Simulation summary

the (010) monoclinic Ni2GeSi surface [#11] (film 10.1 angstroms in thickness) was studied in DFT-PBEsol, where its surface energy equals 1.9 J/m².
A sheet of TaTe2 [P63/mmc] (5 layers) was studied in rSCAN, where its density of states within about 0.2 eV of the Fermi level equals 0.759 states/eV per atom.